Simulation summary

a bilayer of H-MoSTe (Te-Mo-S from the bottom) on MoSe2 in AbA BaB stacking, sites lettered from the bottom, anions in capitals, strained to a common lattice by HSE06-D3(BJ) on r2SCAN+rVV10 geometries (remark: not checked against measurements) -> ΔV (top vacuum − bottom vacuum) -1495.0 mV
reaction TaCp(CO)4* → Ta(cyclo[CCHCHCHCH])(CO)4* + H* on Si-terminated TaSi2(10-12) by rev-vdW-DF2 (remark: the surface itself rearranges) -> breaking C-H bond distance at the TS 1.50 Å, rigid-slab imaginary frequency at the first-order saddle point, given as a positive number 777 cm-1, net atomic Bader charges summed over the adsorbate in the transition state -2.06 e, zero-point energy contribution to the forward activation barrier -0.20 eV
glassy HfSiO4, reaction Hf-O + H2 → Hf-H + H-O of one molecule with one Hf-O bond, for one representative 2.06 Å Hf–O bond, attacked Hf coordinated by 6 O, leaving O by 3 Hf, at 111° and 115° to the breaking bond by r2SCAN+rVV10 (remark: a learned potential made the glass; other bonds change too; the attacked bond doesn't fully break) -> ZPE of the transition state minus that of the free gas and the empty glass 0.15 eV, ΔZPE of reaction (vs. free molecule + bare glass) 0.24 eV
B1 MgO, F_O-H_i associate, energetically preferred configuration in each charge state by HSE06 hybrid DFT (remark: not checked against measurements) -> formation energy change ΔE_form of the defect in charge state 0 for a -1.5% hydrostatic change in cell volume 176 meV, formation energy change ΔE_form of the defect in charge state 0 for a +1.5% hydrostatic change in cell volume -173 meV, strain-induced change in formation energy of the defect in charge state 0, most favourable orientation, (001) biaxial strain of -2% 272 meV, strain-induced change in formation energy of the defect in charge state 0, most favourable orientation, (001) biaxial strain of +2% -352 meV, formation energy at -1% strain under [110] uniaxial stress relative to the unstrained crystal, charge state 0, energetically most favourable orientation 39 meV, formation energy at +1% strain under [110] uniaxial stress relative to the unstrained crystal, charge state 0, energetically most favourable orientation -114 meV